| formula | symmetry | case | functional | remark | ΔE_sub [eV] |
|---|---|---|---|---|---|
| FeLa₂LiO₆ | R-3, #148 | P on the Li site (P_Li), 1 in 4 | vdW-DF | not the ground state; doubtful: it includes the strain energy of another functional's geometry | -0.70 |
| ThCr2Si2-type Ir₂GdSi₂ | - | As on the Si site (As_Si), 1 in 10 | PBEsol | not the ground state | 1.05 |
| Mo₃W₅Ta | P-1, #2 | Nb on the Ta site (Nb_Ta), 1 in 4 | HSE06 | doubtful: it includes the strain energy of another functional's geometry | 0.15 |
| FeSi-type AlPd | - | Ga on the Al site (Ga_Al), 1 in 16 | PBEsol | - | 0.47 |